formula & symmetry & case & method & result \\
\hline
mercury cadmium sulfide HgCd3S4 & Pmn21 & at 300 K & r2SCAN+rVV10 & cubic forces at classical thermal displacements percent of harmonic 24; four phonon percent of heat carrying phonons scattering 32; tunnelling percent of conductivity 8 \\
SrGa2Se2S2 & Cccm & at 600 K & r2SCAN+rVV10 & median free path (heat carriers) 15 nm; median speed (heat carriers) 2.1 km/s; median lifetime (heat carriers) 7.3 ps \\